First-principles data

1. NbCoP (Pnma): r2SCAN with spin–orbit coupling magnetocrystalline anisotropy energy per unit volume 0.58 MJ/m³, MAE 0.14 meV per magnetic atom, anisotropy field Ba 6.1 T, dimensionless magnetic hardness (κ) 3.58, theoretical limit of the magnetic energy product (BH)_max 11 kJ/m³
2. Sc2Fe3Al (R-3m): r2SCAN with spin–orbit coupling magnetocrystalline anisotropy energy per unit volume 0.54 MJ/m³, MAE 0.10 meV per magnetic atom
3. Ag2MnAlTe4 (I-4): r2SCAN with spin–orbit coupling magnetocrystalline anisotropy energy per unit volume -0.89 MJ/m³, MAE -1.3 meV per magnetic atom
4. ZrCrAs (P-62m): r2SCAN with spin–orbit coupling magnetocrystalline anisotropy energy per unit volume -0.039 MJ/m³, MAE -0.012 meV per magnetic atom
5. WMn2Ni9 (P4/mmm): r2SCAN with spin–orbit coupling magnetocrystalline anisotropy energy per unit volume -0.76 MJ/m³, MAE -0.11 meV per magnetic atom
6. MnNi4Al3 (R-3m): r2SCAN with spin–orbit coupling magnetocrystalline anisotropy energy per unit volume -0.23 MJ/m³, MAE -0.14 meV per magnetic atom
7. FePt8Ga2 (C2/m): r2SCAN with spin–orbit coupling magnetocrystalline anisotropy energy per unit volume 0.030 MJ/m³, MAE 0.030 meV per magnetic atom
8. Ti3Co4In (R-3m): r2SCAN with spin–orbit coupling magnetocrystalline anisotropy energy per unit volume -0.10 MJ/m³, MAE -0.018 meV per magnetic atom
9. Mn2Co2NiRhAl2 (P-4m2): r2SCAN with spin–orbit coupling magnetocrystalline anisotropy energy per unit volume -0.078 MJ/m³, MAE -0.0095 meV per magnetic atom
10. Mn6GeSi (P4/mmm): r2SCAN with spin–orbit coupling magnetocrystalline anisotropy energy per unit volume 1.66 MJ/m³, MAE 0.17 meV per magnetic atom, anisotropy field Ba 16 T, dimensionless magnetic hardness (κ) 5.52, theoretical limit of the magnetic energy product (BH)_max 14 kJ/m³
11. Mn3Co4Al (I4/mmm): r2SCAN with spin–orbit coupling magnetocrystalline anisotropy energy per unit volume -0.23 MJ/m³, MAE -0.019 meV per magnetic atom
12. ScMn2 (Cmcm): r2SCAN with spin–orbit coupling magnetocrystalline anisotropy energy per unit volume 0.27 MJ/m³, MAE 0.042 meV per magnetic atom
13. La2MgFe2 (Cmmm): r2SCAN with spin–orbit coupling magnetocrystalline anisotropy energy per unit volume 0.49 MJ/m³, MAE 0.19 meV per magnetic atom, anisotropy field Ba 3.2 T, dimensionless magnetic hardness (κ) 2.06, theoretical limit of the magnetic energy product (BH)_max 29 kJ/m³
14. MgMn6P4 (P-6m2): r2SCAN with spin–orbit coupling magnetocrystalline anisotropy energy per unit volume 0.030 MJ/m³, MAE 0.0044 meV per magnetic atom
15. V6FeAl (Amm2): r2SCAN with spin–orbit coupling magnetocrystalline anisotropy energy per unit volume 0.012 MJ/m³, MAE 0.0013 meV per magnetic atom
16. TlCrS2 (R3m): r2SCAN with spin–orbit coupling magnetocrystalline anisotropy energy per unit volume 0.040 MJ/m³, MAE 0.021 meV per magnetic atom
17. Fe3Ir3Si2 (R3m): r2SCAN with spin–orbit coupling magnetocrystalline anisotropy energy per unit volume 0.054 MJ/m³, MAE 0.011 meV per magnetic atom
18. MnCrNbO6 (P42nm): r2SCAN with spin–orbit coupling magnetocrystalline anisotropy energy per unit volume -0.0048 MJ/m³, MAE -0.0014 meV per magnetic atom
19. NbCo2Ir (Cmcm): r2SCAN with spin–orbit coupling magnetocrystalline anisotropy energy per unit volume 0.54 MJ/m³, MAE 0.089 meV per magnetic atom
20. La2CoPd (Amm2): r2SCAN with spin–orbit coupling magnetocrystalline anisotropy energy per unit volume 0.12 MJ/m³, MAE 0.073 meV per magnetic atom
21. Sc3Fe (Cmcm): r2SCAN with spin–orbit coupling magnetocrystalline anisotropy energy per unit volume 0.22 MJ/m³, MAE 0.12 meV per magnetic atom
22. MoFeCo6 (P4/mmm): r2SCAN with spin–orbit coupling magnetocrystalline anisotropy energy per unit volume -0.032 MJ/m³, MAE -0.0026 meV per magnetic atom
23. BaV(SO4)2 (R-3): r2SCAN with spin–orbit coupling magnetocrystalline anisotropy energy per unit volume -0.015 MJ/m³, MAE -0.014 meV per magnetic atom
24. CrMnRh2 (P4/mmm): r2SCAN with spin–orbit coupling magnetocrystalline anisotropy energy per unit volume -1.13 MJ/m³, MAE -0.19 meV per magnetic atom
25. CoNiZnGa (F-43m): r2SCAN with spin–orbit coupling magnetocrystalline anisotropy energy per unit volume 0.26 MJ/m³, MAE 0.078 meV per magnetic atom
26. Ca2CrVO6 (P21/c): r2SCAN with spin–orbit coupling magnetocrystalline anisotropy energy per unit volume 0.0011 MJ/m³, MAE 0.0007 meV per magnetic atom
27. Eu2BrClF2 (P4mm): r2SCAN with spin–orbit coupling magnetocrystalline anisotropy energy per unit volume 0.61 MJ/m³, MAE 0.23 meV per magnetic atom
28. Y2MnF8 (C2/m): r2SCAN with spin–orbit coupling magnetocrystalline anisotropy energy per unit volume 0.0061 MJ/m³, MAE 0.0050 meV per magnetic atom
29. HgRuCl6 (C2/m): r2SCAN with spin–orbit coupling magnetocrystalline anisotropy energy per unit volume 0.14 MJ/m³, MAE 0.17 meV per magnetic atom
30. Sr2CoZnN (P4/mmm): r2SCAN with spin–orbit coupling magnetocrystalline anisotropy energy per unit volume -0.45 MJ/m³, MAE -0.30 meV per magnetic atom
31. Ni5Pd6Cu (Immm): r2SCAN with spin–orbit coupling magnetocrystalline anisotropy energy per unit volume 0.81 MJ/m³, MAE 0.16 meV per magnetic atom, anisotropy field Ba 4.3 T, dimensionless magnetic hardness (κ) 2.14, theoretical limit of the magnetic energy product (BH)_max 44 kJ/m³
32. TaFe4B2 (Cmmm): r2SCAN with spin–orbit coupling magnetocrystalline anisotropy energy per unit volume 0.47 MJ/m³, MAE 0.054 meV per magnetic atom, anisotropy field Ba 0.79 T, dimensionless magnetic hardness (κ) 0.52, theoretical limit of the magnetic energy product (BH)_max 437 kJ/m³